Simulation summary

orthorhombic ScRhSi₂ (Pnma) by r2SCAN => main component V_zz of the EFG tensor at Sc -2.01 ×10²¹ V/m², (V_xx − V_yy)/V_zz at the Sc site 0.36, magnitude of C_Q(Sc) 10.7 MHz, highest Sc NQR frequency 2.26 MHz, main component V_zz of the EFG tensor at Rh -3.47 ×10²¹ V/m², (V_xx − V_yy)/V_zz at the Rh site 0.52
Y4Rh7Sn6 (Im-3m) by r2SCAN => main component V_zz of the EFG tensor at Y 12.1 ×10²¹ V/m², (V_xx − V_yy)/V_zz at the Y site 0.00, main component V_zz of the EFG tensor at Sn 4.73 ×10²¹ V/m², (V_xx − V_yy)/V_zz at the Sn site 0.00
garnet-type calcium scandium germanate by r2SCAN => main component V_zz of the EFG tensor at Ca -2.48 ×10²¹ V/m², (V_xx − V_yy)/V_zz at the Ca site 0.16, magnitude of C_Q(Ca) 2.45 MHz, highest Ca NQR frequency 0.523 MHz, main component V_zz of the EFG tensor at Sc 0.88 ×10²¹ V/m², (V_xx − V_yy)/V_zz at the Sc site 0.00
orthorhombic Sr₂Ir₃Ge₅ (Ibam) by r2SCAN => main component V_zz of the EFG tensor at Sr 1.28 ×10²¹ V/m², (V_xx − V_yy)/V_zz at the Sr site 0.40, magnitude of C_Q(Sr) 9.44 MHz, highest Sr NQR frequency 1.55 MHz
rhombohedral Hf₅Sn₂C₃ (R3̄m) by r2SCAN => main component V_zz of the EFG tensor at Sn -28.5 ×10²¹ V/m², (V_xx − V_yy)/V_zz at the Sn site 0.00
tetragonal CaLaPd₅Si₂ (P4/mmm) by r2SCAN => main component V_zz of the EFG tensor at Ca -1.62 ×10²¹ V/m², (V_xx − V_yy)/V_zz at the Ca site 0.00, magnitude of C_Q(Ca) 1.60 MHz, highest Ca NQR frequency 0.343 MHz, main component V_zz of the EFG tensor at La -1.00 ×10²¹ V/m², (V_xx − V_yy)/V_zz at the La site 0.00
monoclinic ordered Ba₂Sb₀.₅P₀.₅ (C2/c) by r²SCAN+rVV10 => main component V_zz of the EFG tensor at Sb 4.86 ×10²¹ V/m², (V_xx − V_yy)/V_zz at the Sb site 0.91, magnitude of C_Q(Sb) 63.8 MHz, highest Sb NQR frequency 17.1 MHz, main component V_zz of the EFG tensor at P -1.01 ×10²¹ V/m², (V_xx − V_yy)/V_zz at the P site 0.07
tetragonal Ti₃PdZn₂ (P4mm) by r2SCAN => main component V_zz of the EFG tensor at Pd -3.09 ×10²¹ V/m², (V_xx − V_yy)/V_zz at the Pd site 0.00, magnitude of C_Q(Pd) 49.3 MHz, highest Pd NQR frequency 14.8 MHz
CaCuCo2F8 (Cmmm) by r²SCAN+U => main component V_zz of the EFG tensor at Ca 2.96 ×10²¹ V/m², (V_xx − V_yy)/V_zz at the Ca site 0.96, magnitude of C_Q(Ca) 2.92 MHz, highest Ca NQR frequency 0.563 MHz, main component V_zz of the EFG tensor at Cu -27.3 ×10²¹ V/m², (V_xx − V_yy)/V_zz at the Cu site 0.01
hexagonal CaYPt₄In₂ (P6̄m2) by r2SCAN => main component V_zz of the EFG tensor at Ca -1.56 ×10²¹ V/m², (V_xx − V_yy)/V_zz at the Ca site 0.00, magnitude of C_Q(Ca) 1.54 MHz, highest Ca NQR frequency 0.330 MHz, main component V_zz of the EFG tensor at Y -4.15 ×10²¹ V/m², (V_xx − V_yy)/V_zz at the Y site 0.00
LaNiRhSnAs (P4/nmm) by r2SCAN => main component V_zz of the EFG tensor at La -5.88 ×10²¹ V/m², (V_xx − V_yy)/V_zz at the La site 0.00, magnitude of C_Q(La) 29.3 MHz, highest La NQR frequency 6.27 MHz, main component V_zz of the EFG tensor at Ni -1.75 ×10²¹ V/m², (V_xx − V_yy)/V_zz at the Ni site 0.00
orthorhombic indium tantalate (Pnc2) by r2SCAN => main component V_zz of the EFG tensor at In -7.05 ×10²¹ V/m², (V_xx − V_yy)/V_zz at the In site 0.76, magnitude of C_Q(In) 132 MHz, highest In NQR frequency 20.9 MHz, main component V_zz of the EFG tensor at Ta -24.8 ×10²¹ V/m², (V_xx − V_yy)/V_zz at the Ta site 0.72
rhombohedral BaPuF₆ (R3̄m) by r²SCAN+U => main component V_zz of the EFG tensor at Ba -2.16 ×10²¹ V/m², (V_xx − V_yy)/V_zz at the Ba site 0.00, magnitude of C_Q(Ba) 12.3 MHz, highest Ba NQR frequency 6.16 MHz, main component V_zz of the EFG tensor at F 4.25 ×10²¹ V/m², (V_xx − V_yy)/V_zz at the F site 0.07
rhombohedral AlCrO₃ (R3̄) by r²SCAN+U => main component V_zz of the EFG tensor at Cr -0.45 ×10²¹ V/m², (V_xx − V_yy)/V_zz at the Cr site 0.00, magnitude of C_Q(Cr) 1.62 MHz, highest Cr NQR frequency 0.811 MHz, main component V_zz of the EFG tensor at Al 0.63 ×10²¹ V/m², (V_xx − V_yy)/V_zz at the Al site 0.00
trigonal CsRbNaAs (P3̄m1) by r²SCAN+rVV10 => main component V_zz of the EFG tensor at As -0.34 ×10²¹ V/m², (V_xx − V_yy)/V_zz at the As site 0.00, magnitude of C_Q(As) 2.59 MHz, highest As NQR frequency 1.29 MHz
monoclinic Ce₂VO₂Se₂ (C2/m) by r2SCAN => main component V_zz of the EFG tensor at V -6.84 ×10²¹ V/m², (V_xx − V_yy)/V_zz at the V site 0.08, magnitude of C_Q(V) 8.60 MHz, highest V NQR frequency 1.84 MHz, main component V_zz of the EFG tensor at O 1.71 ×10²¹ V/m², (V_xx − V_yy)/V_zz at the O site 0.26
tetragonal Zr₃NbPd₁₂ (P4/mmm) by r2SCAN => main component V_zz of the EFG tensor at Nb -0.65 ×10²¹ V/m², (V_xx − V_yy)/V_zz at the Nb site 0.00, magnitude of C_Q(Nb) 5.03 MHz, highest Nb NQR frequency 0.838 MHz
LaAu8Ga4 (I4/mmm) by r2SCAN => main component V_zz of the EFG tensor at La 1.88 ×10²¹ V/m², (V_xx − V_yy)/V_zz at the La site 0.00, magnitude of C_Q(La) 9.37 MHz, highest La NQR frequency 2.01 MHz, main component V_zz of the EFG tensor at Ga -2.68 ×10²¹ V/m², (V_xx − V_yy)/V_zz at the Ga site 0.29
rhombohedral Cs₃Sc₂Cl₉ (R3̄c) by r²SCAN+rVV10 => main component V_zz of the EFG tensor at Cs 1.41 ×10²¹ V/m², (V_xx − V_yy)/V_zz at the Cs site 0.37, magnitude of C_Q(Cs) 0.117 MHz, highest Cs NQR frequency 0.025 MHz, main component V_zz of the EFG tensor at Sc 1.06 ×10²¹ V/m², (V_xx − V_yy)/V_zz at the Sc site 0.00
orthorhombic SrCu₂Ga₃ (Cmcm) by r2SCAN => main component V_zz of the EFG tensor at Sr -3.34 ×10²¹ V/m², (V_xx − V_yy)/V_zz at the Sr site 0.92, magnitude of C_Q(Sr) 24.6 MHz, highest Sr NQR frequency 3.81 MHz, main component V_zz of the EFG tensor at Cu -1.83 ×10²¹ V/m², (V_xx − V_yy)/V_zz at the Cu site 0.68
hexagonal Y₃PdAl₃Ge₂ (P6̄2m) by r2SCAN => main component V_zz of the EFG tensor at Y -0.92 ×10²¹ V/m², (V_xx − V_yy)/V_zz at the Y site 0.55, main component V_zz of the EFG tensor at Pd -0.33 ×10²¹ V/m², (V_xx − V_yy)/V_zz at the Pd site 0.00, magnitude of C_Q(Pd) 5.26 MHz, highest Pd NQR frequency 1.58 MHz
tetragonal LaMnAs₂ (P4/nmm) by r2SCAN => main component V_zz of the EFG tensor at La -5.52 ×10²¹ V/m², (V_xx − V_yy)/V_zz at the La site 0.13, magnitude of C_Q(La) 27.5 MHz, highest La NQR frequency 5.89 MHz, main component V_zz of the EFG tensor at Mn 1.02 ×10²¹ V/m², (V_xx − V_yy)/V_zz at the Mn site 0.34
orthorhombic Sc₂Pt₄InSi (Amm2) by r2SCAN => main component V_zz of the EFG tensor at In 11.3 ×10²¹ V/m², (V_xx − V_yy)/V_zz at the In site 0.60, magnitude of C_Q(In) 211 MHz, highest In NQR frequency 34.2 MHz, main component V_zz of the EFG tensor at Si -1.88 ×10²¹ V/m², (V_xx − V_yy)/V_zz at the Si site 0.93
rhombohedral CeMgPN (R3̄m) by r2SCAN => main component V_zz of the EFG tensor at Ce -0.89 ×10²¹ V/m², (V_xx − V_yy)/V_zz at the Ce site 0.00, main component V_zz of the EFG tensor at Mg 1.05 ×10²¹ V/m², (V_xx − V_yy)/V_zz at the Mg site 0.00, magnitude of C_Q(Mg) 5.07 MHz, highest Mg NQR frequency 1.52 MHz